Calculated properties

| Compound | Space group | Method | Result |
|---|---|---|---|
| NiRh3Ga4 | Fmmm | DFT-r2SCAN | Ga quadrupolar coupling constant CQ (absolute value) 8.39 MHz; highest-frequency Ga NQR line 4.19 MHz |
| BaSb2F8 | C2/m, #12 | r²SCAN+rVV10 | Sb quadrupolar coupling constant CQ (absolute value) 397 MHz; highest-frequency Sb NQR line 117 MHz |